First-principles data

CdUBr6 (C2/m) by r²SCAN+rVV10 → electron effective mass at 6° from [101] 5.2 m0, electron mass parallel to the b-axis 30 m0, electron effective mass at 7° from [10−1] 31 m0
orthorhombic CrBaTe3 (Pbcm) by r²SCAN+rVV10 → saturation magnetic polarisation J_s 0.25 T, spin polarization ratio at the Fermi level 55 %
orthorhombic Yb2Ge (Pnma) by r2SCAN meta-GGA → unscreened plasma frequency 0.94 eV, v_F,rms 1.57 ×10⁵ m/s, bulk resistivity × electron mean free path 115 ×10⁻¹⁶ Ω m², minimum unscreened plasma frequency 0.77 eV, maximum plasma energy ħω_p 1.04 eV, resistivity × MFP along the best axis 94.4 ×10⁻¹⁶ Ω m²
tetragonal Au5Sb (P4/mmm) by r2SCAN meta-GGA → per-atom electron population of the occupied Au(5d) states 9.7, Au 5d-band center vs. E_F (occupied states) -4.41 eV, per-atom electron population of the occupied Sb(5s) states 1.9, Sb 5s-band center vs. E_F (occupied states) -9.32 eV, per-atom electron population of the occupied Sb(5p) states 3.3, Sb 5p-band center vs. E_F (occupied states) -4.44 eV
tetragonal Ga3Au4Sr2Si (P-4m2) by r2SCAN meta-GGA → rigidity modulus 28.2 GPa, tensile modulus 75.9 GPa, ν 0.34, ρ_calc 9.47 g/cm^3, incompressibility K 79.7 GPa, universal anisotropy 0.50
CsHoBeS3 (Cmcm) by r²SCAN+rVV10 → shortest Be–S bond length 2.08 angstrom, shortest Ho–S bond length 2.67 angstrom, shortest Cs–S bond length 3.51 angstrom
MgIn12Bi6 (R-3m) by r²SCAN+rVV10 → width of the photon-energy range with hyperbolic dispersion 0.00 eV, average interband dielectric loss factor ε″ over the 800–2500 nm band 95
Ag6RhBr12 (R-3) by r²SCAN+rVV10 → atomic volume 26 Å³/atom
monoclinic LiMoO6As (P21) by r2SCAN meta-GGA → per-atom electron population of the occupied O(2p) states 4.8, VBM-referenced center of mass of the occupied O 2p partial DOS -2.40 eV
monoclinic GaCuLaCaO5 (Cm) by HSE06 hybrid DFT → calculated minimum direct band gap 3.65 eV
monoclinic C6H4Cl2CuN2 (P21/c) by HSE06 hybrid DFT → calculated minimum direct band gap 3.22 eV
Cs3SbS4 (Pnma) by r²SCAN+rVV10 → VBM-referenced center of mass of the occupied S 3p partial DOS -1.00 eV